Calculated properties

Within DFT-PBEsol, Rb2TiCl4Br2 (I4/mmm, tetragonal) (remark: doubtful) is found to have a hole conductivity effective mass (directional harmonic mean) of 1.256 mₑ.

MgCdHgS3 (P-4m2, tetragonal) was studied in DFT (r2SCAN), where its hole conductivity effective mass (directional harmonic mean) equals 0.469 mₑ.

RbGaBrCl2 (P1, triclinic) was studied in DFT (r2SCAN) (remark: doubtful), where its hole conductivity effective mass (directional harmonic mean) equals 2.322 mₑ.

Cs2GeP2 (Ibam, orthorhombic) was studied in DFT (r2SCAN), where its hole conductivity effective mass (directional harmonic mean) equals 0.959 mₑ.

Within hybrid DFT (HSE06), Mn2OSe (I-42d, tetragonal) (remark: not the ground state) is found to have a hole conductivity effective mass (directional harmonic mean) of 0.463 mₑ and a largest single-site spin moment (m_max) of 4.304 μ_B.

Within DFT (r2SCAN), KScHf2O6 (Imm2, orthorhombic) is found to have a hole conductivity effective mass (directional harmonic mean) of 1.127 mₑ.

SrYAgSe3 (Cmcm) was studied in DFT (r2SCAN), where its hole conductivity effective mass (directional harmonic mean) equals 0.480 mₑ.

Within DFT (r2SCAN), LiCd2GaO4 (I-42m, tetragonal) is found to have a hole conductivity effective mass (directional harmonic mean) of 0.728 mₑ.

InAlPSb (Pmc21) was studied in DFT (LDA), where its hole conductivity effective mass (directional harmonic mean) equals 0.182 mₑ, its arithmetic mean of the Voigt and Reuss shear moduli equals 31.79 GPa, its modulus of elasticity (Hill average) equals 81.75 GPa, its ω_max(Γ) of the simulation cell equals 431.8 cm⁻¹, its Hill-averaged Poisson ratio equals 0.286 and its hardness (Vickers, empirical estimate) equals 4.800 GPa.

In2Ga3Sb2As3 (Imm2, orthorhombic) was studied in hybrid DFT (HSE06) (remark: doubtful: the gap is so narrow that the bands may be inverted), where its hole conductivity effective mass (directional harmonic mean) equals 0.057 mₑ.

Within r²SCAN+D3(BJ)+SOC, Na3H2F (P-3m1) (remark: doubtful) is found to have a hole conductivity effective mass (directional harmonic mean) of 2.332 mₑ.

Within DFT (r2SCAN), InAl4N5 (R-3m) is found to have a hole conductivity effective mass (directional harmonic mean) of 0.828 mₑ.

Within TASK, CdZn2SSe2 (Cm, monoclinic) is found to have a hole conductivity effective mass (directional harmonic mean) of 0.420 mₑ.

Within BLYP, CsO (Immm) is found to have a hole conductivity effective mass (directional harmonic mean) of 2.079 mₑ.

Within DFT-PBEsol, RbMg4P2Bi (R-3m) is found to have a hole conductivity effective mass (directional harmonic mean) of 0.192 mₑ, an arithmetic mean of the Voigt and Reuss shear moduli of 23.33 GPa, a modulus of elasticity (Hill average) of 57.54 GPa, a C11 of 76.79 GPa and a C12 of 30.10 GPa.

Within rVV10, ZnCdAl2I8 (P1, triclinic) is found to have a hole conductivity effective mass (directional harmonic mean) of 2.422 mₑ, an arithmetic mean of the Voigt and Reuss shear moduli of 6.75 GPa, a modulus of elasticity (Hill average) of 17.16 GPa and a Hill-averaged Poisson ratio of 0.272.

Within DFT-PBEsol, LuAuTe2 (R-3m) is found to have a hole conductivity effective mass (directional harmonic mean) of 0.260 mₑ, an arithmetic mean of the Voigt and Reuss shear moduli of 7.26 GPa, a modulus of elasticity (Hill average) of 20.54 GPa, a C11 of 40.69 GPa and a C12 of 21.85 GPa.

Within DFT-PBEsol, Ga2Ge2O7 (C2/m) is found to have a hole conductivity effective mass (directional harmonic mean) of 1.878 mₑ, an arithmetic mean of the Voigt and Reuss shear moduli of 56.53 GPa, a modulus of elasticity (Hill average) of 151.3 GPa, a Hill-averaged Poisson ratio of 0.338 and a longitudinal acoustic velocity (polycrystalline average) of 6.624 km/s.

KRb3SeTe (R3m, rhombohedral) was studied in DFT (LDA) (remark: doubtful), where its hole conductivity effective mass (directional harmonic mean) equals 2.190 mₑ.

Within optB86b-vdW+U, MgHfSiO5 (C2/c) (remark: doubtful) is found to have a hole conductivity effective mass (directional harmonic mean) of 3.021 mₑ.

Within DFT (r2SCAN), Zn2GaBiO6 (R3, rhombohedral) is found to have a hole conductivity effective mass (directional harmonic mean) of 2.373 mₑ.

Within DFT-PBEsol, Sb2O2S (Pnnm, orthorhombic) (remark: doubtful: the gap is so narrow that the bands may be inverted) is found to have a hole conductivity effective mass (directional harmonic mean) of 0.508 mₑ.

BaCa2F6 (Immm, orthorhombic) was studied in DFT (r2SCAN) (remark: doubtful), where its hole conductivity effective mass (directional harmonic mean) equals 3.359 mₑ.

yttrium platinum antimonide (F-43m, cubic) was studied in DFT-PBEsol, where its hole conductivity effective mass (directional harmonic mean) equals 0.097 mₑ.